First-principles data

| Compound | Space group | System | Method | Result | experiment |
|---|---|---|---|---|---|
| BaP2O6 | P1 | - | evGW0 | calculated band gap 9.20 eV | - |
| CuMnO2 | C2/m | - | r2SCAN+U | calculated band gap 0.75 eV | - |
| Cd2IBr3 | Pm | - | HSE06+D3 | calculated band gap 3.39 eV | - |
| Zn2IrMg | Fm-3m | - | r2SCAN | net magnetic moment 0.00 μB/atom | - |
| HfRaS3 | P6_3/mmc | - | r2SCAN | electronic permittivity 7.27 | - |
| PdK2RbF5 | Pnma | - | r2SCAN+rVV10 | formation energy -2.51 eV/atom | - |
| PtGeP | P2_1/c | - | HSE06 | calculated least direct gap 0.71 eV | - |
| CaZn2N2 | P-3m1 | - | an independent-particle absorption spectrum (r2SCAN+rVV10, shifted to HSE06's gap) | birefringence at 589 nm 0.093; refractive index at 589 nm 2.76; calculated height of the onset of absorption above the band gap 0.03 eV | - |
| CsGeBr3 (cesium tribromogermanate) | P4mm | start: r²SCAN | GW (G0W0 from r2SCAN) | calculated band gap 1.52 eV | - |
| K2Au2SnS4 | P-1 | - | r2SCAN+rVV10 | calculated band gap 2.01 eV | band gap = 2.75 eV (triclinic) |
| BaAs3 | C2/m | - | r2SCAN+rVV10 | formation energy -0.80 eV/atom | - |
| Ti4Be16Pb4SrO29 | Cm | - | r2SCAN | density 5.64 g/cm³; energy above competing phases 52 meV/atom; cohesive energy 6.03 eV/atom | - |
| GaCaC3 | P6/mmm | - | r2SCAN | share of sunlight that a flat surface absorbs 54 %; plasmonic quality −ε1/ε2 at 532 nm 0.01; reflectance at 532 nm 45 %; transmittance of daylight through a film 10 nm thick 30 % | - |
| KGe5As5P2 | Pmc21 | - | r2SCAN+rVV10 | net magnetic moment 0.00 μB/atom | - |
| SrSbF | P4/nmm | - | r2SCAN, for the best-conducting or the mean polarisation | photon energy at which transitions between bands give an ε2 of 1 for the best-conducting or the mean polarisation 0.65 eV; energy of the lowest plasmon for the best-conducting or the mean polarisation 7.26 eV | - |
| Y2O4 | P-3m1 | - | r2SCAN+rVV10 | formation energy -3.16 eV/atom | - |